Calculations on thermal ALD of NiAl on Al-terminated NiAl(100) from Ni(iPr-dad)2, then AlCl3, then H2 (doses: 10 Pa for 2 s then 100 Pa for 10 s then 100 Pa for 10 s, with 5 s purges, iPr-dad: 1,4-diisopropyl-1,4-diazabutadiene) with a mean-field microkinetic model on optB88-vdW//rev-vdW-DF2 (worse than guessing on published processes) (remark: this model missed its lab check; the model has no sink for the precursor's carbon, so any that stays limits growth; no growth of NiAl, with solid C favoured; that may be false, as this functional puts deposition too far uphill; not yet steady) yield a net Al growth per cycle (300 °C) of -0.010 atoms/nm² and a net Ni growth per cycle (300 °C) of -0.0097 atoms/nm².